1. the reaction Al(CH3)2Cl* + ZrBr4* → Al(CH3)2BrCl* + ZrBr3* on Al-terminated D023-ZrAl3(110): harmonic transition-state theory on r2SCAN+rVV10//rev-vdW-DF2 (remark: the same calculation in rev-vdW-DF2 missed its lab check on barriers; the saddle is only one stage's, and another may be higher; a much lower path may exist; DFT didn't follow the whole path) base-10 logarithm of the per-site forward rate constant in s⁻¹ at 200 °C and unit coverages -7.4, base-10 logarithm of the per-site forward rate constant in s⁻¹ at 300 °C and unit coverages -3.8, base-10 logarithm of the per-site forward rate constant in s⁻¹ at 400 °C and unit coverages -1.2, base-10 logarithm of the per-site reverse rate constant in s⁻¹ at 300 °C and unit coverages 3.6
2. the reaction Ru(EtCp)2* → Ru(EtCp)* + (EtCp)* on Ru(10-15) precovered with 5.9 NH per nm², 1.69 nm² cell: harmonic transition-state theory on optB88-vdW//rev-vdW-DF2 (remark: the same calculation in rev-vdW-DF2 missed its lab check on clean surfaces' barriers; the layer rearranges into a higher form than its reference, and a lower one may exist; an adsorbate's ring lies on the surface, and has nearly left its metal; an adsorbed state may be short-lived; the barrier may be too high, as the path starts above the reactants' lowest state; the search may have missed a lower arrangement of the layer; may be too fast, as any rise to the separated fragments isn't counted) log₁₀ of the forward rate constant kf (s⁻¹) at 200 °C 9.0, log₁₀ of the forward rate constant kf (s⁻¹) at 300 °C 9.6, log₁₀ of the forward rate constant kf (s⁻¹) at 400 °C 10.0
3. the reaction Al(CH3)2Cl* + NiCl2* → Al(CH3)2Cl2* + NiCl* on Al-terminated NiAl(100): harmonic transition-state theory on r2SCAN+rVV10//rev-vdW-DF2 (remark: the same calculation in rev-vdW-DF2 missed its lab check on barriers; only an estimate, as no saddle converged; further bonds break past the saddle) base-10 logarithm of the per-site forward rate constant in s⁻¹ at 200 °C and unit coverages 8.6, base-10 logarithm of the per-site forward rate constant in s⁻¹ at 300 °C and unit coverages 9.6, base-10 logarithm of the per-site forward rate constant in s⁻¹ at 400 °C and unit coverages 10.3, base-10 logarithm of the per-site reverse rate constant in s⁻¹ at 300 °C and unit coverages 13.1
4. Co(CH₂CHCH₂)(CO)₃* → Co(CO)₃* + CH₂CHCH₂* on the (100) face of CoSi, Co/Si-terminated, with 2.6 CH₂CHCH₂ nm⁻² preadsorbed, simulation cell of 1.56 nm² in the surface plane: harmonic transition-state theory on rev-vdW-DF2 (remark: this method missed its lab check on clean surfaces' barriers; may be too fast, as any rise to the separated fragments isn't counted) log₁₀ of the forward rate constant kf (s⁻¹) at 200 °C 1.7, log₁₀ of the forward rate constant kf (s⁻¹) at 300 °C 3.9, log₁₀ of the forward rate constant kf (s⁻¹) at 400 °C 5.4
5. reaction Ti(N(CH3)2)3* → Ti(N(CH3)2)2* + N(CH3)2* on Si/Ti-terminated C54-TiSi2(131) (axes a < b < c): harmonic transition-state theory on optB88-vdW//rev-vdW-DF2 (remark: the same calculation in rev-vdW-DF2 missed its lab check on barriers) log₁₀ of the forward rate constant kf (s⁻¹) at 200 °C 1.4, log₁₀ of the forward rate constant kf (s⁻¹) at 300 °C 3.3, log₁₀ of the forward rate constant kf (s⁻¹) at 400 °C 4.7, base-10 logarithm of the per-site reverse rate constant in s⁻¹ at 300 °C and unit coverages 0.0
6. reaction Ta(HN(CH3)2)(N(CH3)2)4(NH)* → Ta(N(CH3)2)4(NH)* + HN(CH3)2* on N-terminated ε-TaN(10-11): harmonic transition-state theory on r2SCAN+rVV10//rev-vdW-DF2 (remark: the same calculation in rev-vdW-DF2 missed its lab check on barriers) log₁₀ of the forward rate constant kf (s⁻¹) at 200 °C 11.7, log₁₀ of the forward rate constant kf (s⁻¹) at 300 °C 12.1, log₁₀ of the forward rate constant kf (s⁻¹) at 400 °C 12.4, base-10 logarithm of the per-site reverse rate constant in s⁻¹ at 300 °C and unit coverages -17.8
7. the reaction SiCl3I* → SiCl3* + I* on Mo/Si-terminated tetragonal MoSi2(110): harmonic transition-state theory on RPBE//rev-vdW-DF2 log₁₀ of the forward rate constant kf (s⁻¹) at 200 °C 9.5, log₁₀ of the forward rate constant kf (s⁻¹) at 300 °C 10.0, log₁₀ of the forward rate constant kf (s⁻¹) at 400 °C 10.4, base-10 logarithm of the per-site reverse rate constant in s⁻¹ at 300 °C and unit coverages 5.6, log10 of the reactive sticking coefficient at 300 °C -0.6
8. reaction of adsorbed cyclo[CCCH₂CH₂CCCHCH] with adsorbed O to adsorbed cyclo[CCCH₂CHCCCHCH] and OH on Ir(100): harmonic transition-state theory on r2SCAN+rVV10//rev-vdW-DF2 (remark: the same calculation in rev-vdW-DF2 missed its lab check on barriers) base-10 logarithm of the per-site forward rate constant in s⁻¹ at 200 °C and unit coverages 1.8, base-10 logarithm of the per-site forward rate constant in s⁻¹ at 300 °C and unit coverages 3.8, base-10 logarithm of the per-site forward rate constant in s⁻¹ at 400 °C and unit coverages 5.2, base-10 logarithm of the per-site reverse rate constant in s⁻¹ at 300 °C and unit coverages 2.0
9. reaction Al(dmap)Cl2* → Al(dmap)Cl* + Cl* on Al/Cu-terminated η2-CuAl(001) (axes b < c < a), dmap: 1-dimethylamino-2-propoxide: harmonic transition-state theory on r2SCAN+rVV10//rev-vdW-DF2 (remark: the same calculation in rev-vdW-DF2 missed its lab check on barriers) log₁₀ of the forward rate constant kf (s⁻¹) at 200 °C 10.4, log₁₀ of the forward rate constant kf (s⁻¹) at 300 °C 10.7, log₁₀ of the forward rate constant kf (s⁻¹) at 400 °C 11.0, base-10 logarithm of the per-site reverse rate constant in s⁻¹ at 300 °C and unit coverages 9.9, log10 of the reactive sticking coefficient at 300 °C 0.0
10. reaction Al(Me-amd)(C2H5)* → Al(Me-amd)* + C2H5* on Al-terminated Ni2Al3(10-11), Me-amd: N,N'-dimethylacetamidinate: harmonic transition-state theory on r2SCAN+rVV10//rev-vdW-DF2 (remark: the same calculation in rev-vdW-DF2 missed its lab check on barriers; the barrier may be far too high, as the top wasn't joined to the reactant; no saddle, as the path falls straight to the products) log₁₀ of the forward rate constant kf (s⁻¹) at 200 °C -0.7, log₁₀ of the forward rate constant kf (s⁻¹) at 300 °C 2.1, log₁₀ of the forward rate constant kf (s⁻¹) at 400 °C 4.0, base-10 logarithm of the per-site reverse rate constant in s⁻¹ at 300 °C and unit coverages 3.5
11. the reaction Rh(CO)* → Rh* + CO* on Si-terminated MnP-type RhSi(011) (axes b < a < c) precovered with 2.5 Cl per nm², 1.58 nm² cell: harmonic transition-state theory on RPBE//rev-vdW-DF2 log₁₀ of the forward rate constant kf (s⁻¹) at 200 °C -1.2, log₁₀ of the forward rate constant kf (s⁻¹) at 300 °C 1.2, log₁₀ of the forward rate constant kf (s⁻¹) at 400 °C 2.9, base-10 logarithm of the per-site reverse rate constant in s⁻¹ at 300 °C and unit coverages 8.8
12. the reaction cyclo[CH2CH2CH2CH2CHCH]* → cyclo[CH2CH2CH2CHCHCH]* + H* on Pt(111): harmonic transition-state theory on r2SCAN+rVV10//rev-vdW-DF2 (remark: the same calculation in rev-vdW-DF2 missed its lab check on barriers) log₁₀ of the forward rate constant kf (s⁻¹) at 200 °C 8.5, log₁₀ of the forward rate constant kf (s⁻¹) at 300 °C 9.2, log₁₀ of the forward rate constant kf (s⁻¹) at 400 °C 9.7, base-10 logarithm of the per-site reverse rate constant in s⁻¹ at 300 °C and unit coverages 4.0, log10 of the reactive sticking coefficient at 300 °C 0.0
13. SiH₂Cl₂(ads) → SiHCl₂(ads) + H(ads) on Si-terminated CoSi₂(111), iPr-amd-precovered at 1.3 nm⁻², 1.49 nm² cell, iPr-amd: N,N'-diisopropylacetamidinate: harmonic transition-state theory on r2SCAN+rVV10//rev-vdW-DF2 (remark: the same calculation in rev-vdW-DF2 missed its lab check on clean surfaces' barriers) log₁₀ of the forward rate constant kf (s⁻¹) at 200 °C 5.6, log₁₀ of the forward rate constant kf (s⁻¹) at 300 °C 6.8, log₁₀ of the forward rate constant kf (s⁻¹) at 400 °C 7.6, base-10 logarithm of the per-site reverse rate constant in s⁻¹ at 300 °C and unit coverages -5.4, log10(reaction probability per collision from the gas) at 300 °C, site blocking by the layer ignored -6.0
14. Ru(CH₃CH(CH₂)CH₃)F₄_ads → Ru(CH₃C(CH₂)CH₃)F₄_ads + H_ads on Al/Ru-terminated RuAl(110): harmonic transition-state theory on r2SCAN+rVV10//rev-vdW-DF2 (remark: the same calculation in rev-vdW-DF2 missed its lab check on barriers; the slab's lower magnetic state isn't used) log₁₀ of the forward rate constant kf (s⁻¹) at 200 °C 5.1, log₁₀ of the forward rate constant kf (s⁻¹) at 300 °C 6.4, log₁₀ of the forward rate constant kf (s⁻¹) at 400 °C 7.3, base-10 logarithm of the per-site reverse rate constant in s⁻¹ at 300 °C and unit coverages -1.1
15. Si₂H₆* → 2 SiH₃* step on the Si-terminated NiSi₂(111) surface at a precoverage of 5.2 CH₂CHCH₂ per nm², simulation cell of 1.15 nm² in the surface plane: harmonic transition-state theory on rev-vdW-DF2 (remark: this method missed its lab check on clean surfaces' barriers; the surface itself rearranges; the layer rearranges into a lower form than its reference; the layer has a lower arrangement that the search missed; counts from the reactant's rearranged layer; the search may have missed a lower arrangement of the layer; no saddle, and the path may rise further) log₁₀ of the forward rate constant kf (s⁻¹) at 200 °C -15.9, log₁₀ of the forward rate constant kf (s⁻¹) at 300 °C -10.6, log₁₀ of the forward rate constant kf (s⁻¹) at 400 °C -6.8
16. reaction Ni(dmap)2* → Ni(dmap)* + dmap* on Ni/Si-terminated NiSi(111) precovered with 1.3 dmap per nm², 1.54 nm² cell, dmap: 1-dimethylamino-2-propoxide: harmonic transition-state theory on optB88-vdW//rev-vdW-DF2 (remark: the same calculation in rev-vdW-DF2 missed its lab check on clean surfaces' barriers; an earlier saddle may be higher; may be too fast, as any rise to the separated fragments isn't counted) log₁₀ of the forward rate constant kf (s⁻¹) at 200 °C 8.0, log₁₀ of the forward rate constant kf (s⁻¹) at 300 °C 8.7, log₁₀ of the forward rate constant kf (s⁻¹) at 400 °C 9.3, log10(reaction probability per collision from the gas) at 300 °C, site blocking by the layer ignored 0.0
17. elementary step AlH(CH₃)₂* → AlH(CH₃)* + CH₃* on Al₃Sc(111) (Al/Sc termination) precovered with 4.3 N(CH₃)₂ per nm², simulation cell of 1.16 nm² in the surface plane: harmonic transition-state theory on RPBE//rev-vdW-DF2 (remark: the barrier may be far too high, as the path may not begin at the reactant's lowest pose; the surface itself rearranges) log₁₀ of the forward rate constant kf (s⁻¹) at 200 °C -6.7, log₁₀ of the forward rate constant kf (s⁻¹) at 300 °C -3.3, log₁₀ of the forward rate constant kf (s⁻¹) at 400 °C -1.0, log10(reaction probability per collision from the gas) at 300 °C, site blocking by the layer ignored -19.3
18. the reaction Rh(cod)(Cp)* + O* → Rh(cod)* + cyclo[CH(O)CHCHCHCH]* on Rh(211), cod: 1,5-cyclooctadiene: harmonic transition-state theory on RPBE//rev-vdW-DF2 (remark: an adsorbate's ring lies on the surface, and has nearly left its metal; only an estimate, as no saddle converged) base-10 logarithm of the per-site forward rate constant in s⁻¹ at 200 °C and unit coverages -0.9, base-10 logarithm of the per-site forward rate constant in s⁻¹ at 300 °C and unit coverages 1.4, base-10 logarithm of the per-site forward rate constant in s⁻¹ at 400 °C and unit coverages 3.1
19. the reaction MoCl5* + SiH3* → MoCl4* + SiH3Cl* on Si-terminated Mo5Si3(110): harmonic transition-state theory on r2SCAN+rVV10//rev-vdW-DF2 (remark: the same calculation in rev-vdW-DF2 missed its lab check on barriers; a much lower path may exist; only an estimate, as no saddle converged; further bonds break past the saddle) base-10 logarithm of the per-site forward rate constant in s⁻¹ at 200 °C and unit coverages -13.2, base-10 logarithm of the per-site forward rate constant in s⁻¹ at 300 °C and unit coverages -8.4, base-10 logarithm of the per-site forward rate constant in s⁻¹ at 400 °C and unit coverages -5.0
20. reaction Al(C₂H₅)₃* → Al(C₂H₅)₂* + C₂H₅* on the Al termination of θ-CuAl₂(001) precovered by hfac at 2.2 per nm², 1.83 nm² cell, hfac: hexafluoroacetylacetonate: harmonic transition-state theory on rev-vdW-DF2 (remark: this method missed its lab check on clean surfaces' barriers; the layer rearranges into a lower form than its reference; the barrier may be too high, as the path starts above the reactants' lowest state; the surface itself rearranges; counts from the reactant's rearranged layer; the top may be too high, as its layer is in a higher form than the reactant's; the search may have missed a lower arrangement of the layer; only an estimate, as no saddle converged; may be too fast, as any rise to the separated fragments isn't counted) log₁₀ of the forward rate constant kf (s⁻¹) at 200 °C 6.1, log₁₀ of the forward rate constant kf (s⁻¹) at 300 °C 6.9, log₁₀ of the forward rate constant kf (s⁻¹) at 400 °C 7.5
21. reaction SiH3N(CH3)2* → N(CH3)2* + SiH3* on Si-terminated tetragonal WSi2(112) precovered with 4.0 N(CH3)2 per nm², simulation cell of 1.24 nm² in the surface plane: harmonic transition-state theory on r2SCAN+rVV10//rev-vdW-DF2 (remark: the same calculation in rev-vdW-DF2 missed its lab check on clean surfaces' barriers; only an estimate, as no saddle converged; may be too fast, as any rise to the separated fragments isn't counted) log₁₀ of the forward rate constant kf (s⁻¹) at 200 °C -6.4, log₁₀ of the forward rate constant kf (s⁻¹) at 300 °C -3.5, log₁₀ of the forward rate constant kf (s⁻¹) at 400 °C -1.5, log10(reaction probability per collision from the gas) at 300 °C, site blocking by the layer ignored -16.7
22. reaction Al(CH3)* → Al* + CH3* on Al/Rh-terminated RhAl(110) precovered with 5.9 Al(CH3) per nm², simulation cell of 1.01 nm² in the surface plane: harmonic transition-state theory on RPBE//rev-vdW-DF2 (remark: the barrier may be too high, as the path starts above the reactants' lowest state; the saddle has no imaginary mode on a rigid slab) log₁₀ of the forward rate constant kf (s⁻¹) at 200 °C -8.9, log₁₀ of the forward rate constant kf (s⁻¹) at 300 °C -5.1, log₁₀ of the forward rate constant kf (s⁻¹) at 400 °C -2.4
23. reaction MoH2Cp2* + H* → MoHCp2* + H2* on Mo(110): harmonic transition-state theory on rev-vdW-DF2 (remark: this method missed its lab check on barriers; an adsorbate's ring lies on the surface, and has nearly left its metal; the barrier may be far too high, as the path may not begin at the reactant's lowest pose; probably too high; only an estimate, as no saddle converged) base-10 logarithm of the per-site forward rate constant in s⁻¹ at 200 °C and unit coverages -15.0, base-10 logarithm of the per-site forward rate constant in s⁻¹ at 300 °C and unit coverages -9.5, base-10 logarithm of the per-site forward rate constant in s⁻¹ at 400 °C and unit coverages -5.7, base-10 logarithm of the per-site reverse rate constant in s⁻¹ at 300 °C and unit coverages -3.3
24. Si₂H₆* + Cl* → SiH₃SiH₂* + HCl* at the Si-terminated (110) facet of Mo₃Si with 8.9 Cl per nm² already preadsorbed, simulation cell of 1.35 nm² in the surface plane: harmonic transition-state theory on r2SCAN+rVV10//rev-vdW-DF2 (remark: the same calculation in rev-vdW-DF2 missed its lab check on clean surfaces' barriers; an adsorbed state may be short-lived; the layer rearranges into a higher form than its reference, and a lower one may exist; the barrier may be too high, as the path starts above the reactants' lowest state; the surface itself rearranges) base-10 logarithm of the per-site forward rate constant in s⁻¹ at 200 °C and unit coverages -8.0, base-10 logarithm of the per-site forward rate constant in s⁻¹ at 300 °C and unit coverages -4.8, base-10 logarithm of the per-site forward rate constant in s⁻¹ at 400 °C and unit coverages -2.5
25. SiBrCH₃* → CH₃* + SiBr* on the Si-terminated ZrSi₂(021) surface (c < a < b): harmonic transition-state theory on rev-vdW-DF2 (remark: this method missed its lab check on barriers) log₁₀ of the forward rate constant kf (s⁻¹) at 200 °C -1.8, log₁₀ of the forward rate constant kf (s⁻¹) at 300 °C 0.7, log₁₀ of the forward rate constant kf (s⁻¹) at 400 °C 2.4, base-10 logarithm of the per-site reverse rate constant in s⁻¹ at 300 °C and unit coverages -4.1
26. reaction AlH3(N(CH3)3)* → AlH2(N(CH3)3)* + H* on Al-terminated Al3Ta(110) precovered with 17.2 Al per nm², simulation cell of 1.4 nm² in the surface plane: harmonic transition-state theory on RPBE//rev-vdW-DF2 (remark: may be too fast, as any rise to the separated fragments isn't counted) log₁₀ of the forward rate constant kf (s⁻¹) at 200 °C 9.5, log₁₀ of the forward rate constant kf (s⁻¹) at 300 °C 10.2, log₁₀ of the forward rate constant kf (s⁻¹) at 400 °C 10.7, log10 of the reactive sticking coefficient at 300 °C -7.8
27. reaction SiH3N(CH3)2* → N(CH3)2* + SiH3* on Si-terminated PtSi(011) (axes b < a < c) precovered with 3.8 N(CH3)2 per nm², simulation cell of 1.58 nm² in the surface plane: harmonic transition-state theory on optB88-vdW//rev-vdW-DF2 (remark: the same calculation in rev-vdW-DF2 missed its lab check on clean surfaces' barriers; may be too fast, as any rise to the separated fragments isn't counted) log₁₀ of the forward rate constant kf (s⁻¹) at 200 °C 7.8, log₁₀ of the forward rate constant kf (s⁻¹) at 300 °C 8.7, log₁₀ of the forward rate constant kf (s⁻¹) at 400 °C 9.3
28. reaction NiCp(NO)* → Ni(cyclo[CCHCHCHCH])(NO)* + H* on Ni-terminated δ-Ni2Si(100) (axes b < a < c) precovered with 4.8 I per nm², simulation cell of 1.05 nm² in the surface plane: harmonic transition-state theory on rev-vdW-DF2 (remark: this method missed its lab check on clean surfaces' barriers; may be too fast, as any rise to the separated fragments isn't counted) log₁₀ of the forward rate constant kf (s⁻¹) at 200 °C 0.0, log₁₀ of the forward rate constant kf (s⁻¹) at 300 °C 2.3, log₁₀ of the forward rate constant kf (s⁻¹) at 400 °C 3.9, log10(reaction probability per collision from the gas) at 300 °C, site blocking by the layer ignored -3.2
29. CH₃CH₂CH₂CH₂* → CH₃CH₂CH₂CH* + H* on the Sc/Si-terminated ScSi(010) surface (lattice constants c < a < b): harmonic transition-state theory on rev-vdW-DF2 (remark: this method missed its lab check on barriers) log₁₀ of the forward rate constant kf (s⁻¹) at 200 °C -3.1, log₁₀ of the forward rate constant kf (s⁻¹) at 300 °C -0.3, log₁₀ of the forward rate constant kf (s⁻¹) at 400 °C 1.7, base-10 logarithm of the per-site reverse rate constant in s⁻¹ at 300 °C and unit coverages 5.0
30. Co(CH₂CHCH₂)(CO)₃* + H* → Co(CO)₃* + CH₃CHCH₂* step on the (0001) surface of Co: harmonic transition-state theory on optB88-vdW//rev-vdW-DF2 (remark: the same calculation in rev-vdW-DF2 missed its lab check on barriers; a ligand is bound by another atom than usual) base-10 logarithm of the per-site forward rate constant in s⁻¹ at 200 °C and unit coverages 1.2, base-10 logarithm of the per-site forward rate constant in s⁻¹ at 300 °C and unit coverages 3.3, base-10 logarithm of the per-site forward rate constant in s⁻¹ at 400 °C and unit coverages 4.9, base-10 logarithm of the per-site reverse rate constant in s⁻¹ at 300 °C and unit coverages 1.1
31. elementary step Ir(PF₃)* → PF₃* + Ir* on an Si-terminated IrSi(011) slab (lattice setting b < a < c) carrying 16.5 preadsorbed Si per nm², simulation cell of 1.57 nm² in the surface plane: harmonic transition-state theory on rev-vdW-DF2 (remark: this method missed its lab check on clean surfaces' barriers; the surface itself rearranges; the layer rearranges into a higher form than its reference, and a lower one may exist; only an estimate, as no saddle converged) log₁₀ of the forward rate constant kf (s⁻¹) at 200 °C 1.0, log₁₀ of the forward rate constant kf (s⁻¹) at 300 °C 3.3, log₁₀ of the forward rate constant kf (s⁻¹) at 400 °C 4.8
32. the reaction Hf(CH3O)* + H* → Hf* + CH3OH* on Si-terminated HfSi(210) (axes b < c < a): harmonic transition-state theory on optB88-vdW//rev-vdW-DF2 (remark: the same calculation in rev-vdW-DF2 missed its lab check on barriers; the saddle is only one stage's, and another may be higher; the barrier may be too low, as DFT didn't follow the whole path; DFT didn't follow the whole path) base-10 logarithm of the per-site forward rate constant in s⁻¹ at 200 °C and unit coverages -12.8, base-10 logarithm of the per-site forward rate constant in s⁻¹ at 300 °C and unit coverages -8.2, base-10 logarithm of the per-site forward rate constant in s⁻¹ at 400 °C and unit coverages -4.9, base-10 logarithm of the per-site reverse rate constant in s⁻¹ at 300 °C and unit coverages 6.7